First-principles data

According to DFT (r2SCAN), Lu2Ni2Al (No. 71) (cell setting with a < b < c) has a unit cell dimension a of 4.108 Å, a unit cell dimension b of 5.274 Å and a c of 8.068 Å.